Computed values

When an O atom (bonded to 2 Ga and 1 Zn; 3.94 Å from the defect) at an O vacancy holding two H (charge +2; as one H on metal and a hydroxyl; the missing O was bonded to 3 In and 1 Zn; nearest metals In at 1.8 Å, Zn at 2.0 Å, In at 2.4 Å, In at 2.6 Å and Ga at 3.5 Å) in non-crystalline InGaZnO4 is calculated with DFT (r2SCAN) (remark: such values missed their lab check; a learned potential made the glass; includes a lasting rearrangement of the glass), the ¹⁷O quadrupole coupling constant (C_Q) is 5.82 MHz and the asymmetry η_Q of the quadrupole coupling tensor is 0.45.